Relaxed structures from a DFT study of Na on Cu's site next to Zn on Cu's site in Cu2O (Pn-3m)

They can include metastable forms, forms that only their symmetry keeps from distorting, and reference structures, such as a clean host or a free molecule. Many lattices were held, and may come from another functional. Learned potentials proposed many of the starting structures, and made any amorphous part.

A supercell with the defect (78 Cu, 1 Na, 40 O and 1 Zn atoms, charge -1), relaxed in r2SCAN:
120
Lattice="-8.494 4.247 8.494 8.494 -8.494 4.247 8.494 4.247 8.494" pbc="T T T"
Cu 2.044 0.084 2.214
O 3.232 -1.033 3.064
Cu 2.201 -2.106 4.149
Cu 6.403 -6.413 4.188
Cu 4.238 -4.267 4.184
Cu -0.034 -0.026 4.228
Cu 4.259 0.009 4.188
Cu -2.145 2.026 4.289
O 5.268 -3.168 5.24
O 1.005 1.085 5.274
O 5.283 1.056 5.306
O 9.348 -7.329 5.574
Cu 4.259 -2.016 6.258
Cu 2.135 0.084 6.31
Cu 6.294 -4.175 6.371
Cu 0.14 -2.162 6.375
Cu 8.441 -2.096 6.407
Cu -2.013 -0.17 6.373
Cu 6.355 0.033 6.405
Cu -4.108 1.872 6.372
Cu -0.028 2.14 6.362
Cu 4.232 2.13 6.378
Cu 8.326 -6.238 6.613
O -5.15 3.197 7.1
O 3.247 -0.936 7.348
O -1.093 3.197 7.415
O 3.166 3.2 7.438
O -0.932 -1.15 7.477
O 7.461 -0.971 7.485
O 7.312 3.155 7.545
O 7.225 -5.15 7.605
Cu 2.12 -1.974 8.379
Cu 10.572 -6.325 8.488
Cu 10.639 -2.081 8.469
Cu 0.091 -0.049 8.535
Cu 4.277 0.039 8.517
Cu 8.578 0.084 8.503
Cu -2.116 2.093 8.471
Cu 2.12 2.142 8.518
Cu 4.247 4.249 8.498
Cu 8.42 -4.136 8.57
Cu 6.409 -2.007 8.589
Cu 6.273 2.085 8.591
Cu 8.318 4.27 8.705
Na 3.651 -4.27 9.136
O 1.403 -3.267 9.476
O -3.125 0.993 9.549
O 9.699 1.184 9.471
O 9.595 -3.122 9.561
O 5.341 -3.02 9.647
O 1.104 1.055 9.598
O 5.286 1.016 9.707
Cu 0.196 -2.18 10.489
Cu -4.205 2.113 10.534
Cu 10.62 -4.217 10.621
Cu 12.759 -2.131 10.592
Cu -2.065 -0.089 10.595
Cu 10.657 0.046 10.555
Cu 0.002 2.12 10.615
Cu 8.569 2.143 10.575
Cu -2.173 4.243 10.603
Cu 2.036 4.23 10.592
Cu 6.365 4.207 10.623
Cu 6.408 -4.105 10.657
Cu 8.533 -2.1 10.671
Cu 2.124 -0.024 10.696
Cu 6.387 -0.026 10.75
Cu 4.171 2.084 10.698
Cu 4.383 -1.951 10.786
Zn 1.616 -4.193 11.294
O -0.973 -1.196 11.577
O 11.66 -1.077 11.62
O -1.073 3.198 11.645
O 3.038 3.138 11.685
O 7.434 3.114 11.66
O 3.106 -1.101 11.824
O 7.469 -1.092 11.791
Cu 4.302 -4.3 12.593
Cu 2.008 6.193 12.565
Cu 8.468 -4.244 12.723
Cu 10.594 -2.124 12.702
Cu -0.052 -0.068 12.711
Cu 6.403 2.044 12.744
Cu -2.139 2.121 12.684
Cu 4.216 4.107 12.708
Cu 6.346 -2.145 12.816
Cu 4.212 -0.035 12.834
Cu 8.57 0.007 12.761
Cu 2 2.074 12.768
Cu -0.06 4.252 12.764
Cu -2.118 6.379 12.782
Cu 1.978 -2.144 12.889
O 5.213 -3.228 13.8
O 9.51 -3.161 13.774
O 13.837 -3.194 13.788
O 0.932 1.018 13.834
O 5.348 1.008 13.842
O 9.687 1.075 13.751
O 5.394 5.044 13.759
O 0.979 5.326 13.836
Cu 12.712 -2.18 14.827
Cu 10.658 -0.101 14.794
Cu 2.101 4.255 14.832
Cu 4.185 -2.142 14.874
Cu 8.47 -2.118 14.891
Cu 2.049 0.007 14.893
Cu 6.403 -0.029 14.932
Cu 4.264 2.087 14.862
Cu -0.057 6.4 14.944
O 11.629 -1.192 15.886
O 3.164 -1.028 15.93
O 3.201 3.197 15.868
O 7.479 -1.042 16.021
Cu 2.307 6.384 16.795
Cu 4.282 4.24 16.939
Cu 4.257 0.008 16.981
Cu 8.679 0.003 16.971
Cu 6.466 2.062 17.016
O 5.339 1.045 18.046
Cu 6.293 -0.054 19.17
